First-principles data

* gas-phase reaction HfCp2Cl2 → HfCpCl2 + Cp: ωB97M-V//PBE0-D3(BJ) (remark: not checked against measurements) bond dissociation enthalpy at 298 K 387.9 kJ mol⁻¹, Gibbs free energy change of the reaction at 298 K and 1 bar 322 kJ mol⁻¹, Gibbs free energy change of the reaction at 500 K and 1 bar 278 kJ mol⁻¹, Gibbs free energy change of the reaction at 700 K and 1 bar 236 kJ mol⁻¹
* amorphous Si2N2O, over 5 cells of 110 atoms: r²SCAN+rVV10 (remark: a learned potential made the glass) density 2.83 g/cm³
* ruthenium substituting for nickel at the Σ9 (221)[1-10] symmetric tilt grain boundary in CsCl-type NiAl, substituting on the most compressed Ni site, one solute atom per 0.74 nm²: r2SCAN meta-GGA (remark: not checked against measurements) segregation energy from substitutional solution in the NiAl bulk (negative when the solute is bound) 0.86 eV
* Ir (space group Fm-3m), free-standing [100] nanowire (d = 1 nm), 21 atoms per repeat, 300 K, current along the wire: r2SCAN meta-GGA (remark: not checked against measurements) ballistic-limit conductance (chemical potential shift Δμ = -0.2 eV) 12.4 G₀, ballistic-limit conductance (chemical potential shift Δμ = -0.1 eV) 12.3 G₀, ballistic-limit conductance (chemical potential shift Δμ = +0.1 eV) 7.30 G₀, ballistic-limit conductance (chemical potential shift Δμ = +0.2 eV) 7.74 G₀
* clean Ru(0001), butanethiol adsorbed, 1.01 nm² cell: transition-state theory on r²SCAN+rVV10 E_a(molecular desorption, 250 °C) in the Arrhenius rate law 2.02 eV, log10(A_des / s⁻¹) for molecular desorption at 250 °C 18.3, log10(k_des/s⁻¹) for molecular desorption at 150 °C -5.8, log10(k_des/s⁻¹) for molecular desorption at 250 °C -1.2, log10(k_des/s⁻¹) for molecular desorption at 350 °C 1.9, log10(k_des/s⁻¹) for molecular desorption at 450 °C 4.2
* N2O on Si0.5Ge0.5(100) whose Si–Ge dimers carry OH on Si and H on Ge, alternating sides along the row, coverage 0.82 per nm², reacted: split into N2 (unbound) and O (on Si), 1 N-O bond opened: r²SCAN+rVV10 (remark: not checked against measurements; one random arrangement of the alloy; other products may be lower) reaction energy for chemisorption from the gas, with reaction at the surface (negative = exothermic) -4.53 eV
* bare TiN(100), reaction MoCp2H2 → MoH2(C5H5)* + C5H5* (MoCp2H2 = bis(cyclopentadienyl)dihydridomolybdenum) at a full inhibitor layer of butanethiol (bound by BuSH → C4H9S* + ½ H2; 5.6 per nm²), 1.78 nm² cell: r²SCAN+rVV10 (remark: not checked against measurements; from a constrained structure, not a true saddle; the inhibitors move aside, over an unknown barrier; the reference layer relaxed to a lower form) transition-state energy relative to the separated reactants 7.60 eV, E_a from the adsorbed state 7.99 eV, transition-state energy difference between the inhibited and uninhibited surfaces (inhibited − uninhibited, each at its best site) 9.68 eV
* amorphous Si3N4 slab terminated by NH2 (4.3 nm⁻²) and NH (4.3 nm⁻²), Cl atom (bonded to Si; accepting 2 H bonds from N; one of 2 alike) of intact adsorbed SiCl4, coverage 0.86 per nm²: r²SCAN+rVV10 (remark: one small patch, and a learned potential made the glass; the surface is metastable, as it has a lower form; a bond of the surface opens) bond distance R(Cl–Si) 2.37 Å, shortest H···acceptor distance among hydrogen bonds accepted from N 2.38 Å, height above the topmost non-hydrogen atom of the adsorbate-free surface -0.1 Å